According to ωB97M-V//r²SCAN+rVV10, the reaction O-H* + HfCl4 → O-HfCl3* + HCl (first ligand exchange) on dried amorphous SiO2, with strained, exposed Si and 1.4 free OH per nm² (lateral cell area of 1.45 nm²) (remark: r2SCAN+rVV10 missed its lab check on barriers; a higher saddle may lie on the way; a lower path may exist; one patch of a glass that a learned potential made) has an activation barrier (from the adsorbed state) of 1.03 eV, a transition-state energy (relative to the separated reactants) of -0.27 eV, a reverse barrier (from the adsorbed products) of 0.57 eV and an overall barrier (largest rise from any state to a later one, desorption included) of 1.03 eV.
According to RPBE//r²SCAN+rVV10, the etch step (*Si)2(*SiH)Si(OH) + HF(g) → (*Si)(*SiH)SiF(OH) + *SiH (HF breaking the Si-Si back bond) on hydrogen-passivated Si(100)-2×1 surface with one hydrogen atom on each dimer atom (1.18 nm² slab model) (remark: r2SCAN+rVV10 missed its lab check on barriers; a lower path may exist) has an activation barrier (from the adsorbed state) of 1.78 eV, a transition-state energy (relative to the separated reactants) of 1.59 eV and a reverse barrier of 1.86 eV.